First-principles data

[RPBE//r2SCAN+rVV10] (111) surface of germanium with one H atop every top-layer Ge atom, etch step (*Ge)3GeBr + Br(g) → (*Ge)2GeBr2 + *Ge• (Br• breaking the Ge-Ge back bond), 1.25 nm² cell (remark: not checked against measurements; its electronic state is in doubt; without the halogen atom's spin-orbit coupling): reaction energy (from the separated reactants to the product) = -0.20 eV
[rev-vdW-DF2//r2SCAN+rVV10] a-ZrF4, reaction Zr(C2H5)3* + F* + C2H6(g) → Zr(C2H5)4* + HF(g) at a top Zr atom (originally bonded to 6 F), 1.39 nm² cell (remark: not checked against measurements; one site of one small amorphous model): reaction energy of the ligand's uptake = 2.96 eV
[ωB97M-V/SMD//B3LYP-D4] third transition state in the aqueous oxidation of the Ge-Sn bond of GeF3-SnH3 (a cluster model of GeSn) by HO2⁻, 3 further explicit waters, etchant at 1 mol/L, multistep oxidation; at this point: Ge-O breaks: Ge-Sn Wiberg bond order (bond to the leaving group) = 0.85, intrinsic atomic orbital charge on the central Ge = 1.35 e, intrinsic atomic orbital charge on the leaving Sn = 0.54 e
[RPBE] Ru 4-atom cluster supported on TiN(111) with a complete NH layer occupying the next layer of N sites, lowest form found, unreacted with the surface (remark: the same calculation in r2SCAN+rVV10 missed its lab check; the intact adatom is only metastable; rests on an intact structure that is metastable against reacting with the surface; an idealized termination): binding energy per atom against isolated adatoms (positive if bound) = 0.67 eV
[HSE06 ΔSCF on r2SCAN geometries] h-BN (P63/mmc), C on N's site next to O on N's site, at the measured lattice, charge 0, atom: C with 3 B at 1.43 to 1.48 Å, part of the defect (remark: such values missed their lab check): core-level C 1s binding-energy shift (relative to C on N's site at charge -1) = 1.37 eV
[harmonic transition-state theory on r2SCAN+rVV10//rev-vdW-DF2] cleavage of RuF5* into RuF4* + F* on a RuAl(100) slab terminated by Al and pre-covered by 4.7 C2H5 per nm², 1.07 nm² cell (remark: the same calculation in rev-vdW-DF2 missed its lab check on clean surfaces' barriers; the layer rearranges into a higher form than its reference, and a lower one may exist; may be too fast, as any rise to the separated fragments isn't counted): log10 of the reaction probability per collision from the gas (300 °C, if the layer doesn't block it) = 0.0
[LAK on r2SCAN geometries] ZnO (P63mc) with P on 6.25% of the Zn sites (2.6×10²¹ cm⁻³), periodic array of neutral dopants, at the undoped r2SCAN lattice, site symmetry m, no spin-orbit coupling (remark: the same calculation in HSE06 missed its lab check): calculated change in the band gap (undoped host with as many electrons in jellium) = -0.026 eV, rise of the absorption edge (undoped host with as many electrons in jellium) = 1.948 eV, optical effective mass (undoped host with as many electrons in jellium) = 0.579 m_e, unscreened plasma energy (undoped host with as many electrons in jellium) = 2.51 eV
[r2SCAN meta-GGA] amorphous In-Zn oxide (In:Zn = 1:2), Zn atom (bonded to 4 O; 3.51 Å from the defect) at an O vacancy holding one H (charge -1; as H on metal; the missing O was bonded to 3 In and 2 Zn; nearest metals In at 1.8 Å, Zn at 2.1 Å, In at 2.3 Å, In at 2.8 Å and Zn at 2.9 Å) (remark: such values missed their lab check; a learned potential made the glass; it may ionize in a larger cell; metals trap two of the electrons, and in HSE06 such forms are almost never as stable as charge +1): quadrupole coupling C_Q of ⁶⁷Zn = -17.3 MHz, field-gradient asymmetry η = 0.85
[HISS] monoclinic zirconium(IV) oxide (#14), nitrogen substitutional on oxygen (NO), on the O site with 3 Zr neighbours at a mean 2.09 Å, net spin 0 μB at charge +3 and 1 μB at charge +2, in a metastable form at charge +3 (remark: one charge is never the lowest (negative U); a lower electronic state was found): mass-weighted displacement ΔQ between the charge states (+3/+2) = 2.48 amu^½ Å, largest displacement of an atom between the charge states (+3/+2) = 0.27 Å
[RPBE//r2SCAN+rVV10] Si0.5Ge0.5(100)-2×1 with one H saturating the dangling bond of each dimer atom, etch step H2O2(g) → H2O (near the surface, with no covalent bond to it) + O (on a further Ge and its neighbour Si), with the surface's Ge-Si parted (the first reaction of H2O2 near the Si-Si back bond of (*GeH)(*Si)2SiH), near the site: one Si that starts bonded to Si at 2.35, Ge at 2.38, Ge at 2.40 and Ge at 2.41 Å, 1.22 nm² cell (remark: r2SCAN+rVV10 missed its lab check on barriers; a structure isn't fully relaxed; another bond may react more easily; one random arrangement of the alloy): activation barrier (from the adsorbed state) = 0.67 eV, transition-state energy (relative to the separated reactants) = 0.79 eV, reverse barrier = 2.68 eV, overall barrier (largest rise from any state to a later one) = 0.79 eV
[r2SCAN with a full core hole] amorphous In-Ga-Zn oxide (In:Ga:Zn = 10:1:1), O atom (of a hydroxyl; neighbours Ga at 1.86 Å (which has 5 O), In at 2.24 Å (6 O); H at 0.996 Å; 1.0 Å from the defect) at interstitial H (charge +1; as a hydroxyl; nearest metals Ga at 2.4 Å, In at 2.6 Å, In at 2.8 Å, In at 2.9 Å and Zn at 3.2 Å) (remark: such values missed their lab check; a learned potential made the glass; includes a lasting rearrangement of the glass): shift of the onset of the O K-edge absorption (relative to the same atom without the defect) = 2.25 eV, shift of the centroid of the O K-edge absorption (relative to the same atom without the defect) = 0.90 eV
[rev-vdW-DF2] SiH3N(CH3)2 adsorbed on Si/Ti-terminated Ti5Si3(0001) (remark: the program warned about an electronic state): zero-point energy change on adsorption = 0.03 eV, net Bader charge on the adsorbate = -0.87 e, work function change on adsorption (one adsorbate per 1.44 nm²) = -0.26 eV, highest harmonic wavenumber of the adsorbate = 3023 cm-1
[HISS] alpha-quartz SiO2 (P3221), Ge on Si's site next to interstitial Na, net spin 0 μB at charge +1 and 1 μB at charge 0, in a metastable form at charge 0 (remark: one charge is never the lowest (negative U); this method missed its lab check): transition level above valence band (+1/0) = 7.02 eV, transition level below conduction band (+1/0) = 1.96 eV
[r2SCAN meta-GGA] fluorine-doped GeO2 in the rutile (P42/mnm) structure (F on 1.04% of O sites, 7.5×10²⁰ F atoms per cm³), periodic array of neutral dopants, at the undoped r2SCAN lattice, no spin-orbit coupling (remark: not checked against measurements): calculated band gap of the undoped host = 2.453 eV
[r2SCAN on r2SCAN+rVV10 geometries] clean Ta(110) surface, C atom (bonded to 3 H and N; one of 2 alike) of intact adsorbed SiMe3(NMe2), coverage 0.81 per nm²: Bader charge of C (ground state) = 0.23 e, Bader charge of C (with the core hole, counting its charge) = -0.83 e, adsorbate's gain of Bader electrons with the core hole (which overstates the charge transfer) = 0.41, range of the initial-state C 1s shifts over the like atoms (highest less lowest) = 0.08 eV
[DFT-LDA] anatase TiO2 with 2 Al for Ti and 1 O vacancy in 24 formula units, lowest arrangement found, stress-free, space group P2/m, the ideal anatase cell's axes a ≤ b (remark: the same calculation in r2SCAN+rVV10 missed its lab check): soft-mode share of the ionic permittivity along b = 0.30
[PBEsol ΔSCF on r2SCAN+rVV10 geometries] bare (010)-oriented β-Ga2O3 surface, surface Ga atom (bonded to 3 O, and to S of the adsorbate; 0.1 Å below the adsorbate-free surface's top heavy atom) beside intact adsorbed EtSH, coverage 0.73 per nm² (remark: its lab check passed, but had no case like this; the surface is metastable, as it has a lower form; at best metastable, as a reacted form is lower): core-level Ga 2p3/2 binding-energy shift (relative to the substrate's own line) = -0.12 eV
[ωB97M-V//ωB97X-D3(BJ)] the gas-phase dissociative electron attachment e⁻ + ScCl2(NHtBu) → ScCl2⁻ + NHtBu (remark: not checked against measurements): thermochemical threshold energy at 0 K = 2.56 eV
[RPBE//rev-vdW-DF2] reaction Al(CH3CH(CH2)CH3)2* + ZrF4* → Al(CH3CH(CH2)CH3)2F* + ZrF3* on Al-terminated D023-ZrAl3(110) (remark: this method puts whole depositions too far uphill): reaction energy (each species adsorbed separately) = 0.38 eV
[r2SCAN meta-GGA] amorphous In-Zn oxide (In:Zn = 2:1), O atom (bonded to 2 In and 2 Zn; to 2 In and 3 Zn without the defect; 3.72 Å from the defect) at interstitial H (charge -1; as a hydroxyl; nearest metals In at 2.4 Å, In at 2.6 Å, Zn at 2.7 Å, Zn at 2.7 Å and In at 2.8 Å) (remark: such values missed their lab check; a learned potential made the glass; it may ionize in a larger cell; metals trap two of the electrons, and in HSE06 such forms are almost never as stable as charge +1): quadrupole coupling C_Q of ¹⁷O = -1.90 MHz, field-gradient asymmetry η = 0.80
[r2SCAN meta-GGA] clean Pd(100) surface, recoil ejection of Pd from the surface, kick along the outward normal to the Pd atom, which has 8 Pd-Pd bonds to the surface and is outermost, 1.21 nm² cell at 0 K (remark: this method missed its lab check on differences between elements' cohesive energies; r2SCAN probably overstates the slab's magnetism): frozen-atom removal energy (to take neutral Pd far away with every atom frozen) = 4.87 eV
[PBEsol on r2SCAN geometries] cubic Ni3Si (trinickel silicide) (#221), vacancy-mediated migration of chromium, on Ni's site, paired with a vacancy of Ni (remark: the same calculation in r2SCAN missed its lab check; an upper bound): activation energy of diffusion at a fixed vacancy concentration = 1.03 eV
[HISS] interstitial H in amorphous In-Sc oxide (In:Sc = 5:1), Fermi level at the conduction band minimum, against ½H2 (remark: a learned potential made the glass; not checked against measurements; some of its traps are shallow in r2SCAN, and may ionise in a larger cell): standard deviation over sites of the formation energy (charge -1) = 0.46 eV
[transition-state theory with Eckart tunneling on CCSD(T)//ωB97X-D3(BJ)] ligand redistribution InF3(g) + SiH2Cl2(g) → InHF2(g) + SiHCl2F(g) (remark: not checked against measurements; overstated, as the saddle lies below the reactants; its basis overbinds saddles with such heavy atoms, so the barrier is probably too low): log10 of the rate constant in cm³ molecule⁻¹ s⁻¹ (100 °C, high-pressure limit) = -13.5, log10 of the rate constant in cm³ molecule⁻¹ s⁻¹ (200 °C, high-pressure limit) = -13.7, log10 of the rate constant in cm³ molecule⁻¹ s⁻¹ (300 °C, high-pressure limit) = -13.8, log10 of the rate constant in cm³ molecule⁻¹ s⁻¹ (400 °C, high-pressure limit) = -13.9
[binary-encounter-Bethe (BEB) theory on G0W0 levels//ωB97X-D3(BJ)] gaseous SiOI2, name: diiodooxosilicon (remark: not checked against measurements): total electron-impact ionization cross section at 12 eV = 0.750 Å², total electron-impact ionization cross section at 15 eV = 3.14 Å², total electron-impact ionization cross section at 20 eV = 6.75 Å², total electron-impact ionization cross section at 30 eV = 11.2 Å², total electron-impact ionization cross section at 50 eV = 14.2 Å², total electron-impact ionization cross section at 70 eV = 14.4 Å²
[r2SCAN with HSE06 band edges + a polaron self-interaction correction] tetragonal ZrSiO4 (zirconium(IV) silicate) (#141), sodium substitutional on zirconium (NaZr) (remark: an unsure finite-size correction; a charge may not be stable; such peaks were too low in GaN): emission peak if radiative (electron capture at charge -2) = 3.32 eV
[B3LYP-D4/C-PCM] TS for Al-N bond rupture in Al(OH)2(H2O)-NH2 (cluster model of AlN) by aqueous OH⁻, 3 further explicit waters, etchant at 1 mol/L, hydrolysis; at this point: Al-N breaks: Al-N distance (bond to the leaving group) = 2.796 Å, magnitude of the imaginary frequency = 91 cm-1
[r2SCAN+rVV10] amorphous Ta2O5 surface with OH at an areal density of 4.7 nm⁻², Ti atom (in C4H13N2OTi; bonded to O and 2 N, and to 2 O of the surface) of the adsorbed product of the step O-Ti(NMe2)3* + H2O → O-Ti(NMe2)2(OH)* + HNMe2 (earlier: Ti(NMe2)4 binds at O-H and loses NMe2 as HNMe2), coverage 0.79 per nm² (remark: one small patch, and a learned potential made the glass; the surface is metastable, as it has a lower form; the product may have lower forms): bond length Ti-O = 1.75 Å, shortest bond length Ti-N = 1.86 Å, longest bond length Ti-N = 2.15 Å, shortest bond length Ti-O (to the surface) = 2.04 Å, longest bond length Ti-O (to the surface) = 2.08 Å, height above the adsorbate-free surface's top heavy atom = -0.9 Å
[one-shot HSE06 on r2SCAN+rVV10 orbitals and geometries] a free-standing (11-20) film of 10 cation layers cut from wurtzite (P63mc) ZnO, with 1 × (O replaced by 2 Cl) on each face per 29 Å² cell (remark: not checked against measurements): surface energy (mean of both faces, relative to the crystal and free HCl and H2O at 0 K) = 0.07 J/m², energy relative to the bulk wurtzite (P63mc) phase and free HCl and H2O at 0 K = 13.6 meV per cation, energy change from the bare film (per O replaced by 2 Cl, taking up HCl and giving off H2O, negative if favorable) = -1.752 eV, change in ionisation energy from the bare film (from the bulk band edge, mean of both faces) = 0.28 eV
[RPBE//rev-vdW-DF2] the reaction IrO(Cp)* → IrO* + (Cp)* on Ir(100) (remark: an adsorbate's ring lies on the surface, and has nearly left its metal): activation barrier from the adsorbed reactant = 0.27 eV
[LAK on r2SCAN geometries] Cd-doped GaP (F-43m, 3.9×10²⁰ cm⁻³, 1.56% of Ga sites substituted), periodic array of neutral dopants, at the undoped r2SCAN lattice, no spin-orbit coupling (remark: the same calculation in HSE06 missed its lab check): calculated change in the band gap on doping (between the host-like band edges) = -0.067 eV
[r2SCAN meta-GGA] interfacial diffusion of Si at the Mo(110)/β-Si3N4(0001) coincidence interface, matched at 15:2 surface cells, rotated by 19.5°, Si3N4 strained by 3.6% and 1.5% (remark: this method missed its lab check; an idealized interface): energy of the substitutional Si above the most stable state of Si there = 0.00 eV, energy of the pair of substitutional Si and a vacancy on Mo sites above the most stable state of Si there = 0.79 eV, energy of the Si interstitial or interstitialcy above the most stable state of Si there = 0.65 eV